DFT results

hexagonal GaN, (Va_Ga–Mn_Ga) defect complex, charge -3, spin 2, about Cs symmetry, nucleus: Ga with 4 N at 1.85 to 1.99 Å, 3.11 Å from the atom with the most spin, mean of 2 alike | DD-PBE0 on HSE06 geometries (remark: may be spin-contaminated) | ⁶⁹Ga quadrupolar coupling constant C_Q -32.6 MHz | net spin within the atom's Voronoi cell 0.008 electrons